gas-phase reaction ZnCl2(PH3) → ZnCl2 + PH3 / ωB97M-V//PBE0-D3(BJ) (remark: not checked against measurements) / Gibbs free energy change of the reaction at 298 K and 1 bar: 4 kJ/mol / Gibbs free energy change of the reaction at 500 K and 1 bar: -20 kJ/mol / Gibbs free energy change of the reaction at 700 K and 1 bar: -43 kJ/mol